formula & space group & theory & resistivity's change with a tenth of the assumed scattering rate [%] & paramagnet's power factor at 600 K by DMFT [μW/(cm K²)] & paramagnet's electronic thermal conductivity at 600 K by DMFT [W/(m K)] \\
\hline
Cr3Pt5 & Cmmm & r²SCAN+DMFT at 600 K with a fixed double counting & 10 & 0.0 & 19.9 \\